First-principles data

AsBiCaO6 in P312, #149 was studied in DFT-LDA, where its formation energy per atom equals -1.8 eV per atom.
Within DFT (PBEsol), the nickel platinum telluride NiPt2Te6 in R-3, #148 is found to have a formation energy per atom of -0.4 eV per atom.
Zr2PdCu2 intermetallic in I4/mmm, #139 was studied in BEEF-vdW, where its formation energy per atom equals -0.3 eV per atom.
Al2At2SeTe in P-1, #2 was studied in r2SCAN+D3(BJ), where its formation energy per atom equals -0.8 eV per atom.
BiLa2N in P4/nmm, #129 was studied in DFT (PBEsol), where its formation energy per atom equals -1.3 eV per atom.
Within SevenNet-0 (machine-learned potential), ScPdIn intermetallic in Cmcm, #63 is found to have a formation energy per atom of -0.7 eV per atom.
Within PET-MAD-S 1.6 (machine-learned potential), the cesium zinc lead chloride Cs2ZnPbCl6 in Fm-3m, #225 is found to have a formation energy per atom of -1.8 eV per atom.
ordered InP0.2As0.8 in I-4m2, #119 was studied in DFT (PBEsol), where its formation energy per atom equals -0.2 eV per atom.
ScAgAl in Amm2 was studied in SOGGA, where its formation energy per atom equals -0.4 eV per atom.
Cu2CdTiS2Se2 in Fmm2 was studied in DFT (PBEsol), where its formation energy per atom equals -0.6 eV per atom.
BNbO4 in I-4, #82 was studied in DFT (PBEsol), where its formation energy per atom equals -2.5 eV per atom.
Within hybrid DFT (HSE06), Ru4CoAl5 in P4/mmm (remark: doubtful: it includes the strain energy of another functional's geometry) is found to have a formation energy per atom of -0.7 eV per atom.
Within PET-OMat-S (machine-learned potential), MoRh intermetallic in P4/mmm, #123 is found to have a formation energy per atom of -0.2 eV per atom.
Within PET-OMat-S+D3(BJ) (machine-learned potential), Cd3Se2Te in I-4m2, #119 is found to have a formation energy per atom of -0.5 eV per atom.
FINa in I4/mmm, #139 was studied in hybrid DFT (HSE06), where its formation energy per atom equals -1.7 eV per atom.
Within DFT (PBEsol), As2BaCa8P4 in P1, #1 is found to have a formation energy per atom of -1.1 eV per atom.
ordered W0.5Mo0.5Ru in P4/mmm, #123 was studied in DFT (PBEsol), where its formation energy per atom equals 0.1 eV per atom.
HfS2Se4TiZr in Cm, #8 was studied in PET-OMAD-S (machine-learned potential) (remark: doubtful: it includes the strain energy of another functional's geometry), where its formation energy per atom equals -1.3 eV per atom.
Hf2Bi intermetallic in I4/mmm, #139 was studied in WC (remark: doubtful: it includes the strain energy of another functional's geometry), where its formation energy per atom equals -0.2 eV per atom.
Within hybrid DFT (HSE06), the hafnium germanide HfGe in P6_3/mmc, #194 (remark: doubtful: it includes the strain energy of another functional's geometry) is found to have a formation energy per atom of -0.7 eV per atom.
AgCl6GeTl in P312, #149 was studied in DFT (PBEsol), where its formation energy per atom equals -0.8 eV per atom.
Within DFT (r2SCAN), the rubidium lithium bismuth chloride RbLi2BiCl6 in R-3, #148 is found to have a formation energy per atom of -1.8 eV per atom.
Within PET-OMat-S (machine-learned potential), CsCd4P3 in P4/mmm is found to have a formation energy per atom of -0.2 eV per atom.
the tin sulfide Sn4S5 in I4/m, #87 was studied in DFT (r2SCAN), where its formation energy per atom equals -0.4 eV per atom.
Within optB88-vdW, In4GaAs5 in Imm2 (remark: doubtful: it includes the strain energy of another functional's geometry) is found to have a formation energy per atom of -0.2 eV per atom.
Within DFT (r2SCAN), the barium titanium tantalum oxide Ba2TiTaO6 in Fm-3m, #225 is found to have a formation energy per atom of -3.4 eV per atom.
Within RPA@r2SCAN, TaMo4 in R-3m is found to have a formation energy per atom of -0.1 eV per atom.
Within WC, the zirconium titanium lead antimonide Zr2Ti2PbSb in I4mm, #107 is found to have a formation energy per atom of -0.4 eV per atom.
In6AsSb5 in P3m1 was studied in PET-OMAD-S (machine-learned potential), where its formation energy per atom equals -0.1 eV per atom.
GeN4SiSr2 in I-4, #82 was studied in RPA@r2SCAN, where its formation energy per atom equals -1.0 eV per atom.
Within DFT (r2SCAN), the potassium thallium indium oxide K2TlInO4 in P2/m, #10 is found to have a formation energy per atom of -1.5 eV per atom.
WRu2Cu in Fm-3m was studied in DFT-LDA, where its formation energy per atom equals 0.1 eV per atom.